rVV10 predicts that tetragonal Ca2Rb2H4ClF (I4/mmm) has a lowest zone-center optical phonon frequency (negative if imaginary) of -116.8 cm⁻¹.

MACE-MPA-0 (machine-learned potential) gives Ag2SeI4 (I4/m) a lowest zone-center optical phonon frequency (negative if imaginary) of 32.99 cm⁻¹.